Calculated properties

At the r2SCAN level, substitutional Cd in cubic diamond (C) (total magnetization (μB): 3 for q = +1, 2 for q = 0) (remark: such values missed their lab check) shows a PL FWHM (0 K, hole capture, initial charge 0) of 0.21 eV.
According to DD-r2SCAN, a Si-on-Hf antisite in hafnon (HfSiO4) (total magnetization (μB): 1 for q = +1, 0 for q = 0) (remark: the same atoms are lower as another defect; such values missed their lab check) has a full width at half maximum of the emission band at 0 K for electron capture at charge +1 of 0.63 eV.
According to HSE06, O-site C in hexagonal La2O3 (M_tot = 0 μ_B at q = +4, M_tot = 1 μ_B at q = +3, metastable state at q = +4) (remark: one charge is never the lowest (negative U); such values missed their lab check) has a full width at half maximum of the emission band at 0 K for electron capture at charge +4 of 0.49 eV.
At the r2SCAN level, Ca on Al's site next to a vacancy of Al in wurtzite AlN (P63mc) (net spin 0 μB at charge 0 and 1 μB at charge -1) (remark: a lower electronic state was found; the spin is unsure; such values missed their lab check) shows a full width at half maximum of the emission band at 0 K for electron capture at charge 0 of 0.62 eV and a PL FWHM (0 K, hole capture, initial charge -1) of 0.46 eV.
According to DD-r2SCAN, W on Hf's site next to interstitial H in HfZrO4 (Pc) (net spin 1 μB at charge +2 and 2 μB at charge +1, in a metastable form at charge +1) (remark: the pair isn't bound at some charges; the host also self-traps holes; such values missed their lab check) has a PL FWHM (0 K, hole capture, initial charge +1) of 0.55 eV.
At the HSE06 level, Zr-site Tc in monoclinic ZrO2 (total magnetization (μB): 1 for q = -4, 0 for q = -5) (remark: one charge is never the lowest (negative U); the host also self-traps holes; such values missed their lab check) shows a PL FWHM (0 K, hole capture, initial charge -5) of 0.49 eV.
At the HSE06 level, a defect pair of a missing Si atom and Si-site P in zincblende Si0.5Ge0.5 (atomically ordered alloy, net magnetization 0 μB/cell (q = +1), 1 μB/cell (q = 0)) (remark: the same atoms are lower as another defect; the spin is unsure; such values missed their lab check) shows a full width at half maximum of the emission band at 0 K for electron capture at charge +1 of 0.09 eV.
At the HISS level, a defect pair of Si-site Sc and Si-site As in 4H-SiC (Si_h–Si_k site pair, M(q = +1) = 1 μ_B, M(q = 0) = 0 μ_B) (remark: such values missed their lab check) shows a full width at half maximum of the emission band at 0 K for electron capture at charge +1 of 0.44 eV.
According to DD-r2SCAN, In-site Mn in ZB InP (total magnetization (μB): 4 for q = 0, 5 for q = -1) (remark: depends on the cell's size; such values missed their lab check) has a full width at half maximum of the emission band at 0 K for electron capture at charge 0 of 0.11 eV and a PL FWHM (0 K, hole capture, initial charge -1) of 0.09 eV.
According to HISS, a defect pair of a N interstitial and Ga-site Ge in wurtzite GaN (P63mc) (total magnetization (μB): 1 for q = +1, 0 for q = 0) (remark: such values missed their lab check) has a full width at half maximum of the emission band at 0 K for electron capture at charge +1 of 0.43 eV and a PL FWHM (0 K, hole capture, initial charge 0) of 0.49 eV.
According to HISS, a defect pair of a missing In atom and In-site Zn in bixbyite In2O3 (Ia-3) (6-fold O-coordinated In site (mean distance 2.18 Å) and 6-fold O-coordinated In site (mean distance 2.19 Å), total magnetic moment 3 μB for q = +1 and 2 μB for q = 0) (remark: the same atoms are lower as another defect; the spin is unsure; such values missed their lab check) has a full width at half maximum of the emission band at 0 K for electron capture at charge +1 of 0.50 eV.
At the HISS level, a vacancy of Ga in zinc-blende GaSb (F-43m) (net spin 1 μB at charge -2 and 0 μB at charge -3) (remark: such values missed their lab check) shows a full width at half maximum of the emission band at 0 K for electron capture at charge -2 of 0.11 eV and a PL FWHM (0 K, hole capture, initial charge -3) of 0.07 eV.
At the HSE06 level, Ga-site W in zincblende GaAs (F-43m) (total magnetization (μB): 2 for q = +1, 1 for q = 0) (remark: the spin is unsure; such values missed their lab check) shows a full width at half maximum of the emission band at 0 K for electron capture at charge +1 of 0.10 eV and a PL FWHM (0 K, hole capture, initial charge 0) of 0.09 eV.
According to DD-r2SCAN, Cu-site Mg in cuprite (Cu2O) (M_tot = 1 μ_B at q = 0, M_tot = 0 μ_B at q = -1, metastable state at q = -1) (remark: it has rearranged away from the named sites; such values missed their lab check) has a PL FWHM (0 K, hole capture, initial charge -1) of 0.13 eV.
At the DD-r2SCAN level, Si on Hf's site next to W on Hf's site in monoclinic HfO2 (P21/c) (net spin 1 μB at charge +1 and 2 μB at charge 0, in a metastable form at charge +1) (remark: such values missed their lab check) shows a full width at half maximum of the emission band at 0 K for electron capture at charge +1 of 0.55 eV.
At the HISS level, As on Si's site next to C on O's site in alpha-quartz SiO2 (P3221) (net spin 2 μB at charge +3 and 1 μB at charge +2, in a metastable form at charge +2) (remark: it has rearranged away from the named sites; one charge is never the lowest (negative U); the same atoms are lower as another defect; the spin is unsure; the pair isn't bound at some charges; an unsure charge correction; such values missed their lab check) shows a full width at half maximum of the emission band at 0 K for electron capture at charge +3 of 0.67 eV.
According to HISS, Y-site Fe in cubic Y2O3 (Ia-3) (on Y bonded to 6 O at 2.28 Å on average, magnetization 3 μB per cell at charge +2 and 4 μB per cell at charge +1) (remark: such values missed their lab check) has a full width at half maximum of the emission band at 0 K for electron capture at charge +2 of 0.63 eV.
At the DD-r2SCAN level, Ti-site Co in rutile TiO2 (total magnetization (μB): 4 for q = -1, 3 for q = -2) (remark: the spin is unsure; depends on the cell's size; such values missed their lab check) shows a full width at half maximum of the emission band at 0 K for electron capture at charge -1 of 0.49 eV.
At the HISS level, Ge-site Cu in rutile GeO2 (P42/mnm) (total magnetization (μB): 3 for q = 0, 2 for q = -1) (remark: such values missed their lab check) shows a full width at half maximum of the emission band at 0 K for electron capture at charge 0 of 0.59 eV.
According to HSE06, a missing N atom in cubic BN (total magnetization (μB): 1 for q = +2, 0 for q = +1) (remark: such values missed their lab check) has a full width at half maximum of the emission band at 0 K for electron capture at charge +2 of 0.70 eV.
According to HSE06, a defect pair of a missing O atom and Ga-site Ca in β-Ga2O3 (mean bond lengths 1.91 Å to the 3 Ga neighbours of the O site and 2.00 Å to the 6 O neighbours of the Ga site, net magnetization 0 μB at charge +1 and 1 μB at charge 0) (remark: one charge is never the lowest (negative U); one vibration describes it poorly; the host also self-traps holes; such values missed their lab check) has a PL FWHM (0 K, hole capture, initial charge 0) of 0.49 eV.
According to HISS, Au on Si's site next to interstitial Li in diamond cubic Si (Fd-3m) (net spin 1 μB at charge -1 and 0 μB at charge -2) (remark: such values missed their lab check) has a PL FWHM (0 K, hole capture, initial charge -2) of 0.11 eV.